Formula, Space group, Functional, Result
CdZnZrLa, #139, r2SCAN meta-GGA, density 7.120 g/cm³; mean distance to the nearest neighbour 3.041 Å; lattice constant a 5.018 Å; lattice constant c 15.11 Å; mean distance from the La site to its 14 nearest neighbours 3.467 Å
SnZrO₄, #19, r2SCAN meta-GGA, density 6.804 g/cm³; mean distance to the nearest neighbour 2.074 Å; lattice constant a 5.095 Å; lattice constant b 5.226 Å; lattice constant c 10.04 Å; mean distance from Zr to its 7 nearest neighbours 2.164 Å